Simulation summary

Formula	Symmetry	Method	Result
ZrTi2NiIr2Al3	Amm2	r2SCAN	states at the Fermi level 0.18 per eV per atom
AgCN	R3m, rhombohedral	HSE06	theoretical band gap 4.16 eV
HfS6SnU	P-31c, trigonal	r2SCAN+rVV10	nearest neighbours (Hf–S) 2.53 Å; nearest neighbours (U–S) 2.55 Å; nearest neighbours (Sn–S) 2.81 Å
Ag2Bi2NaRb3	Pm, monoclinic	r2SCAN shifted to the HSE06 gap with spin–orbit coupling	refractive index at 589 nm (at 26° from a) 2.93; refractive index at 589 nm (along b) 3.72; refractive index at 589 nm (at 39° from c) 4.25
BaMg2Zn	Cmcm, orthorhombic	r2SCAN	elastic constant (C44) 13.6 GPa; elastic constant (C55) 29.4 GPa; elastic constant (C66) 20.7 GPa
BrF2K2Na	P4/mmm, tetragonal	r2SCAN	energy above hull 33 meV/atom; cohesive energy 3.57 eV/atom; density 2.86 g/cm³
NbNiPd	Cmcm, orthorhombic	r2SCAN	bulk modulus 213 GPa
C12H32CaO19	C2, monoclinic	r2SCAN+rVV10 shifted to the HSE06 gap	refractive index at 589 nm (at 5° from c) 1.55; refractive index at 589 nm (along b) 1.57; refractive index at 589 nm (nearly perpendicular to the bc plane) 1.60
Ba2GdNbO6	Fm-3m	r2SCAN	elastic constant (C11) 289 GPa; elastic constant (C12) 72.9 GPa; elastic constant (C44) 62.1 GPa
Hf2InN	R-3m, rhombohedral	r2SCAN	bulk modulus 152 GPa
Pd3Pt4V	C2/m, monoclinic	r2SCAN	resistivity times mean free path along worst axis 15.7 ×10⁻¹⁶ Ω m²
In2O6Rb2Sn	C2/m, monoclinic	r2SCAN	distance to the next valence band 0.00 eV
Rb2MgSiS4	Fddd	r2SCAN+rVV10	mean Bader basin volume (Rb) 30.4 Å³; mean Bader basin volume (Mg) 5.9 Å³; mean Bader basin volume (Si) 5.7 Å³; mean Bader basin volume (S) 38.4 Å³
La3Sn4	Cmcm, orthorhombic	r2SCAN	interband ε2 (3 eV) 14; interband ε2 (5 eV) 9.2
NaBiCd2Cl8	P2/m	r2SCAN+rVV10 shifted to the HSE06 gap	refractive index at 589 nm (at 38° from c) 1.99; refractive index at 589 nm (at 38° from a) 2.00; refractive index at 589 nm (along b) 2.02
AgSb2Zr6	P-62m, hexagonal	r2SCAN	mean interband ε2 from 800 to 2500 nm 31